Computed values

formula	symmetry	case	method	remark	result
Bi6TeSe5	P3m1, no. 156	S substituting for Se (S_{Se}) (site 4 of 5), on 1 of 15 sublattice sites	PBE+D3(BJ)	-	theoretical energy gap between occupied and unoccupied states 0.000 eV
MgZnO2	Pm	-	DFT (PBE)	-	unit-cell parameter a 5.693 Å; length of lattice vector b 3.301 Å; length of lattice vector c 10.46 Å; conventional unit cell angle β 90.00 degrees
Sr2CsAsCl2	P-6m2, no. 187	neutral As-site vacancy (V_{As}), calculated in a cell of 24 atoms	HSE06 hybrid DFT	-	theoretical widest DOS gap near the Fermi level EF 0.464 eV; theoretical energy gap between occupied and unoccupied states 0.000 eV
CuLaOS	P4/nmm, no. 129	neutral La-site vacancy (V_{La}), biaxial ε∥ = +1% on (001), 32 atoms/cell	DFT (PBEsol)	doubtful	net spin magnetization integrated over the cell 0.063 μ_B; maximum local spin moment 0.003 μ_B